DFT results

- epsilon-HfH2: GGA-PBEsol electronic density of states near the Fermi level (within about 0.2 eV) 0.169 states/eV per atom
- WC-type NbN(11-20) [P-6m2], 7.3 Å thick: optB88-vdW electronic density of states near the Fermi level (within about 0.2 eV) 0.576 states/eV per atom
- Cu [Fm-3m], (111) surface, 16.5 Å film: GGA-PBEsol electronic density of states near the Fermi level (within about 0.2 eV) 0.309 states/eV per atom
- VW3(0 1 0) [Cmmm], 6.7 Å thick: r²SCAN electronic density of states near the Fermi level (within about 0.2 eV) 0.932 states/eV per atom
- HfTi2Fe(1 1 0) [P4/mmm], 6.3 Å thick: DFT-LDA (remark: doubtful) electronic density of states near the Fermi level (within about 0.2 eV) 1.145 states/eV per atom
- HfPtSi2(0 1 0) [Pmc21], 20.4 Å thick: DFT-LDA electronic density of states near the Fermi level (within about 0.2 eV) 0.536 states/eV per atom
- AuIn2Sn2 [C2/m]: GGA-PBE electronic density of states near the Fermi level (within about 0.2 eV) 0.439 states/eV per atom
- W4Re [R-3m]: DFT-LDA electronic density of states near the Fermi level (within about 0.2 eV) 0.661 states/eV per atom
- Cr3S4-type Co3Se4(0 0 1), 5.3 Å thick: GGA-PBEsol electronic density of states near the Fermi level (within about 0.2 eV) 0.856 states/eV per atom, electron spin polarization in an energy window around EF -6.91 %, largest on-site spin moment 0.488 μB
- HfSeTe [P-3m1], free-standing 2D crystal, 1L: DFT-LDA electronic density of states near the Fermi level (within about 0.2 eV) 0.243 states/eV per atom
- Cr3TaCN3(11-20) [P3m1], 4.1 Å thick: GGA-PBEsol (remark: doubtful) electronic density of states near the Fermi level (within about 0.2 eV) 0.822 states/eV per atom
- PbSi2Ge3(0 1 0) [Imm2], 18.3 Å thick: r²SCAN electronic density of states near the Fermi level (within about 0.2 eV) 0.151 states/eV per atom
- WTiO4(1 0 0) [Imm2], 8.0 Å thick: GGA-PBE (remark: doubtful) electronic density of states near the Fermi level (within about 0.2 eV) 0.722 states/eV per atom, electron spin polarization in an energy window around EF -8.55 %
- Co3Ni2(0 0 1) [C2/m], 7.7 Å thick: r²SCAN electronic density of states near the Fermi level (within about 0.2 eV) 1.005 states/eV per atom, electron spin polarization in an energy window around EF -73.11 %, largest on-site spin moment 1.979 μB
- HfNi2Si2 [I4/mmm], (100) surface, 7.4 Å film: r²SCAN electronic density of states near the Fermi level (within about 0.2 eV) 0.762 states/eV per atom
- oP10-FeB4: GGA-PBEsol electronic density of states near the Fermi level (within about 0.2 eV) 0.310 states/eV per atom
- W2CoB2(1 0 0) [Immm], 9.5 Å thick: GGA-PBEsol electronic density of states near the Fermi level (within about 0.2 eV) 0.470 states/eV per atom
- AuCuIn2 [P-3m1]: AM05 electronic density of states near the Fermi level (within about 0.2 eV) 0.411 states/eV per atom, mean Fermi velocity ⟨vF⟩ 10.52 10⁵ m/s
- NiAl2 [Immm], (001) surface, 12.0 Å film: PW91 electronic density of states near the Fermi level (within about 0.2 eV) 0.518 states/eV per atom
- HfPdBi(1 1 0) [I4mm], 11.9 Å thick: rev-vdW-DF2 electronic density of states near the Fermi level (within about 0.2 eV) 0.671 states/eV per atom
- WHfO4(0 1 0) [Pmmm], 10.3 Å thick: optB86b-vdW electronic density of states near the Fermi level (within about 0.2 eV) 0.357 states/eV per atom
- AgCuSn(0 0 1) [I4/mmm], 12.6 Å thick: GGA-PBEsol electronic density of states near the Fermi level (within about 0.2 eV) 0.349 states/eV per atom
- Ag4Al(10-11) [R-3m], 7.5 Å thick: GGA-PBEsol electronic density of states near the Fermi level (within about 0.2 eV) 0.236 states/eV per atom
- MnP-type NiSi [Pnma]: SCAN electronic density of states near the Fermi level (within about 0.2 eV) 0.231 states/eV per atom
- LuZrSb [I4/mmm], (100) surface, 6.4 Å film: r²SCAN electronic density of states near the Fermi level (within about 0.2 eV) 1.098 states/eV per atom
- bcc K(1 1 0), 11.1 Å thick: GGA-PBEsol electronic density of states near the Fermi level (within about 0.2 eV) 0.817 states/eV per atom
- Ti2CN [P4/mmm], (110) surface, 4.2 Å film: GGA-PBE electronic density of states near the Fermi level (within about 0.2 eV) 0.359 states/eV per atom
- LaFeSi(1 0 0) [P4/nmm], 6.1 Å thick: GGA-PBEsol (remark: doubtful) electronic density of states near the Fermi level (within about 0.2 eV) 1.280 states/eV per atom
- B2 ScRu [Pm-3m]: GGA-PBEsol electronic density of states near the Fermi level (within about 0.2 eV) 0.986 states/eV per atom
- PbSiGe2 [R3m], (11-20) surface, 6.3 Å film: GGA-PBEsol electronic density of states near the Fermi level (within about 0.2 eV) 0.547 states/eV per atom
- FeCo2(0001) [P-3m1], 18.5 Å thick: PW91 electronic density of states near the Fermi level (within about 0.2 eV) 1.191 states/eV per atom, electron spin polarization in an energy window around EF -69.96 %, largest on-site spin moment 2.521 μB
- β-brass (CuZn) [Pm-3m], (110) surface, 10.5 Å film: GGA-PBE electronic density of states near the Fermi level (within about 0.2 eV) 0.304 states/eV per atom